First-principles data

compound & symmetry & system & method & result \\
\hline
TiTa7Al2C6 & P3m1 & N substituting for C (site 2 of 6), 5.56% N & r2SCAN meta-GGA & a-axis length 3.119 angstrom; cell length c 24.14 angstrom; average distance from the dopant site to its 6 nearest neighbors 2.214 angstrom; change in average atomic volume -0.094 % \\
trigonal magnesium silicon nitride & P3m1 & C-on-N substitution (4-fold site), 1/18 substitution & DFT (PBE) & a-axis length 3.107 angstrom; cell length c 5.346 angstrom; d_avg (doped site to nearest atom) 1.728 angstrom; change in average atomic volume 0.732 % \\
Hf3As2S3 & P-62m & Si substituting for As, 1 in 6 & DFT (PBE) & a-axis length 7.172 angstrom; cell length c 3.674 angstrom; average distance from the dopant site to its 6 nearest neighbors 2.855 angstrom; change in average atomic volume -0.585 % \\
15R-SiC & R3m & P substituting for C (site 1 of 5), 1 in 20 & DFT (PBE) & a-axis length 3.124 angstrom; cell length c 38.34 angstrom; average distance from the dopant site to its 4 nearest neighbors 2.169 angstrom; change in average atomic volume 2.919 % \\